At the r2SCAN shifted to the HSE06 gap with spin–orbit coupling level, Cs2SrPbCl6 (Fm-3m) shows a n∞ of 1.72, a high-frequency dielectric constant ε∞ of 2.97, a n at 589 nm of 1.76, a νd of 27, a direct absorption onset at α = 1 μm⁻¹ of 4.47 eV and a calculated absorption onset relative to the band gap of 0.00 eV.
According to r2SCAN+rVV10 shifted to the HSE06 gap, Cs3GaU3S8 (R-3m) has a n∞ of 2.59, a high-frequency dielectric constant ε∞ of 6.73, a n at 589 nm of 1.89, a double refraction at long wavelengths of 0.639, a birefringence value (Δn) at λ = 589 nm of 0.525 and a direct absorption onset at α = 1 μm⁻¹ of 1.37 eV.
At the r2SCAN+U+rVV10 shifted to the HSE06 gap level, PaTiBr6 (C2/m) shows a n∞ of 1.97, a high-frequency dielectric constant ε∞ of 3.88, a n at 589 nm of 2.06, a double refraction at long wavelengths of 0.135, a birefringence value (Δn) at λ = 589 nm of 0.208 and a direct absorption onset at α = 1 μm⁻¹ of 2.81 eV.
According to r2SCAN shifted to the HSE06 gap, K3AgF6 (P2_1/c) has a n∞ of 1.56, a high-frequency dielectric constant ε∞ of 2.42, a n at 589 nm of 1.59, a double refraction at long wavelengths of 0.008, a birefringence value (Δn) at λ = 589 nm of 0.011 and a νd of 18.